First-principles data

- Ti [P63/mmc], O migration by the interstitial mechanism, in the slowest direction, nearly isotropic: PBEsol + harmonic transition-state theory on rescaled r2SCAN geometries and vibrations (remark: the same calculation in r2SCAN missed its lab check on diffusivities) log10 of the diffusion coefficient in m²/s at 100 °C -35.8, log10 of the diffusion coefficient in m²/s at 400 °C -22.6, log10 of the diffusion coefficient in m²/s at 800 °C -16.4, Arrhenius activation energy E_a of diffusion at 400 °C 2.20 eV, log10 D_0 (D_0 in m²/s, T = 400 °C) -6.1
- TaC [Fm-3m], B migration by the interstitial mechanism: PBEsol + harmonic transition-state theory on rescaled r2SCAN geometries and vibrations (remark: not checked against measurements; most of the impurity would be trapped at vacancies, so a measured diffusivity would be lower) log10 of the diffusion coefficient in m²/s at 100 °C -27.7, log10 of the diffusion coefficient in m²/s at 400 °C -18.4, log10 of the diffusion coefficient in m²/s at 800 °C -14.1, Arrhenius activation energy E_a of diffusion at 400 °C 1.54 eV, log10 D_0 (D_0 in m²/s, T = 400 °C) -6.9
- Cu [Fm-3m, no. 225], interstitial Ar (Arᵢ) diffusion, stable configuration: substitutional Ar on the Cu sublattice plus the ejected Cu atom: r2SCAN+rVV10 + harmonic transition-state theory on rescaled r2SCAN geometries and vibrations (remark: not checked against measurements; the small cell strains the interstitial, raising its energy; the small cell strains the saddle, raising its energy; most of the impurity would be trapped at vacancies, so a measured diffusivity would be lower; reaching this path from the most stable site may cost more) log10 of the diffusion coefficient in m²/s at 100 °C -13.1, log10 of the diffusion coefficient in m²/s at 400 °C -10.7, log10 of the diffusion coefficient in m²/s at 800 °C -9.5, Arrhenius activation energy E_a of diffusion at 400 °C 0.42 eV, log10 D_0 (D_0 in m²/s, T = 400 °C) -7.6
- NiSi [Pnma, no. 62], interstitial N (Nᵢ) diffusion, [010] direction, where diffusivity is lowest: r2SCAN+rVV10 + harmonic transition-state theory on rescaled r2SCAN geometries and vibrations (remark: not checked against measurements; one hop wasn't confirmed by a DFT saddle, so a barrier may be higher; reaching this path from the most stable site may cost more) log10 of the diffusion coefficient in m²/s at 100 °C -21.4, log10 of the diffusion coefficient in m²/s at 400 °C -14.7, log10 of the diffusion coefficient in m²/s at 800 °C -11.5, Arrhenius activation energy E_a of diffusion at 400 °C 1.13 eV, log10 D_0 (D_0 in m²/s, T = 400 °C) -6.2
- Pt [Fm-3m, no. 225], interstitial Cl (Clᵢ) diffusion: r2SCAN+rVV10 + harmonic transition-state theory on rescaled r2SCAN geometries and vibrations (remark: not checked against measurements; run without spin, though r2SCAN would give the crystal moments; the small cell strains the interstitial, raising its energy; the small cell strains the saddle, raising its energy; most of the impurity would be trapped at vacancies, so a measured diffusivity would be lower) log10 of the diffusion coefficient in m²/s at 100 °C -19.9, log10 of the diffusion coefficient in m²/s at 400 °C -13.9, log10 of the diffusion coefficient in m²/s at 800 °C -11.0, Arrhenius activation energy E_a of diffusion at 400 °C 1.01 eV, log10 D_0 (D_0 in m²/s, T = 400 °C) -6.3
- Ta₂N [P-31m, no. 162], interstitial Cl (Clᵢ) diffusion, at rest Cl takes a site of N and pushes that atom out, in the slowest direction, along [001]: RPBE + harmonic transition-state theory on rescaled r2SCAN geometries and vibrations (remark: not checked against measurements; the lowest interstitial has a host atom off its site, which may take a high barrier to reach; the small cell strains the saddle, raising its energy; most of the impurity would be trapped at vacancies, so a measured diffusivity would be lower; reaching this path from the most stable site may cost more) log10 of the diffusion coefficient in m²/s at 100 °C -30.5, log10 of the diffusion coefficient in m²/s at 400 °C -19.8, log10 of the diffusion coefficient in m²/s at 800 °C -14.9, Arrhenius activation energy E_a of diffusion at 400 °C 1.77 eV, log10 D_0 (D_0 in m²/s, T = 400 °C) -6.5
- additional O atom in a-WN, average over simulation cells, without tunneling correction: r2SCAN + harmonic transition-state theory (remark: not checked against measurements; the glass itself settled at a site, which makes this unsure; one hop may have a higher saddle; an unconverged hop may be higher; mostly host atoms move at a saddle, so the prefactor is poor; leaves out a cell with no converged saddle; for H in metallic glasses such barriers are mostly above the measured ones; a learned potential made the glass; may be off by several orders of magnitude) log10 of the diffusion coefficient in m²/s at 25 °C -45.6, log10 of the diffusion coefficient in m²/s at 100 °C -37.8, log10 of the diffusion coefficient in m²/s at 400 °C -23.9
- RuSi [Pm-3m, no. 221], interstitial O (Oᵢ) diffusion: PBEsol + harmonic transition-state theory on rescaled r2SCAN geometries and vibrations (remark: not checked against measurements; most of the impurity would be trapped at vacancies, so a measured diffusivity would be lower; reaching this path from the most stable site may cost more) log10 of the diffusion coefficient in m²/s at 100 °C -12.9, log10 of the diffusion coefficient in m²/s at 400 °C -10.3, log10 of the diffusion coefficient in m²/s at 800 °C -9.1, Arrhenius activation energy E_a of diffusion at 400 °C 0.44 eV, log10 D_0 (D_0 in m²/s, T = 400 °C) -7.0
- TiSi [Pnma], N migration by the interstitial mechanism, in the slowest direction, along [001]: r2SCAN + harmonic transition-state theory (remark: not checked against measurements) log10 of the diffusion coefficient in m²/s at 100 °C -26.4, log10 of the diffusion coefficient in m²/s at 400 °C -17.5, log10 of the diffusion coefficient in m²/s at 800 °C -13.4, Arrhenius activation energy E_a of diffusion at 400 °C 1.48 eV, log10 D_0 (D_0 in m²/s, T = 400 °C) -6.4
- an extra H atom in amorphous Ta36Si14N50, mean over cells, no tunneling: PBEsol + harmonic transition-state theory on rescaled r2SCAN geometries and vibrations (remark: not checked against measurements; a cell of the glass isn't fully settled; for H in metallic glasses such barriers are mostly above the measured ones; a learned potential made the glass; may be off by several orders of magnitude) log10 of the diffusion coefficient in m²/s at 25 °C -31.2, log10 of the diffusion coefficient in m²/s at 100 °C -26.2, log10 of the diffusion coefficient in m²/s at 400 °C -17.2
- Ni [Fm-3m, no. 225], interstitial He (Heᵢ) diffusion, FM spin configuration: r2SCAN + harmonic transition-state theory on rescaled RPBE geometries and vibrations (remark: not checked against measurements; rough, as the barrier is comparable to kT; this functional tends to overestimate metals' moments; most of the impurity would be trapped at vacancies, so a measured diffusivity would be lower) log10 of the diffusion coefficient in m²/s at 100 °C -8.8, log10 of the diffusion coefficient in m²/s at 400 °C -7.7, log10 of the diffusion coefficient in m²/s at 800 °C -7.1, Arrhenius activation energy E_a of diffusion at 400 °C 0.19 eV, log10 D_0 (D_0 in m²/s, T = 400 °C) -6.3
- Pd2Si [P-62m], N migration by the interstitial mechanism, in the fastest direction, along [001]: r2SCAN + harmonic transition-state theory (remark: not checked against measurements; one saddle of the network is mostly a move of host atoms, with an assumed prefactor) log10 of the diffusion coefficient in m²/s at 100 °C -21.5, log10 of the diffusion coefficient in m²/s at 400 °C -14.9, log10 of the diffusion coefficient in m²/s at 800 °C -11.9, Arrhenius activation energy E_a of diffusion at 400 °C 1.08 eV, log10 D_0 (D_0 in m²/s, T = 400 °C) -6.8
- Co [Fm-3m, no. 225], interstitial N (Nᵢ) diffusion, FM spin configuration: PBEsol + harmonic transition-state theory on rescaled RPBE geometries and vibrations (remark: the same calculation in RPBE missed its lab check on diffusivities) log10 of the diffusion coefficient in m²/s at 100 °C -29.1, log10 of the diffusion coefficient in m²/s at 400 °C -18.9, log10 of the diffusion coefficient in m²/s at 800 °C -14.2, Arrhenius activation energy E_a of diffusion at 400 °C 1.69 eV, log10 D_0 (D_0 in m²/s, T = 400 °C) -6.2
- W [Im-3m, no. 229], interstitial He (Heᵢ) diffusion: r2SCAN + harmonic transition-state theory (remark: not checked against measurements; rough, as the barrier is comparable to kT; most of the impurity would be trapped at vacancies, so a measured diffusivity would be lower) log10 of the diffusion coefficient in m²/s at 100 °C -8.2, log10 of the diffusion coefficient in m²/s at 400 °C -7.8, log10 of the diffusion coefficient in m²/s at 800 °C -7.5, Arrhenius activation energy E_a of diffusion at 400 °C 0.08 eV, log10 D_0 (D_0 in m²/s, T = 400 °C) -7.2
- CuAl₂ [I4/mcm, no. 140], interstitial H (Hᵢ) diffusion, slowest diffusion direction, in the (001) plane, tunneling neglected: r2SCAN+rVV10 + harmonic transition-state theory on rescaled r2SCAN geometries and vibrations (remark: not checked against measurements; in at least one functional the barrier is too small to resolve; rough, as the barrier is comparable to kT) log10 of the diffusion coefficient in m²/s at 100 °C -13.0, log10 of the diffusion coefficient in m²/s at 400 °C -10.1, log10 of the diffusion coefficient in m²/s at 800 °C -8.8, Arrhenius activation energy E_a of diffusion at 400 °C 0.48 eV, log10 D_0 (D_0 in m²/s, T = 400 °C) -6.5
- TiSi₂ [Cmcm, no. 63], interstitial F (Fᵢ) diffusion, along [001], the fastest diffusion direction: r2SCAN + harmonic transition-state theory (remark: not checked against measurements; most of the impurity would be trapped at vacancies, so a measured diffusivity would be lower) log10 of the diffusion coefficient in m²/s at 100 °C -12.2, log10 of the diffusion coefficient in m²/s at 400 °C -9.8, log10 of the diffusion coefficient in m²/s at 800 °C -8.7, Arrhenius activation energy E_a of diffusion at 400 °C 0.40 eV, log10 D_0 (D_0 in m²/s, T = 400 °C) -6.8